compound & space group & theory & remark & energy relative to the composition-weighted average of LuPO4 and LuNbO4 in their P4/nbm forms [meV/atom] \\
\hline
Lu2NbPO8 & P-42m & HSE06 hybrid DFT & doubtful: the cell and its end members may not have kept one structure & 27.20 \\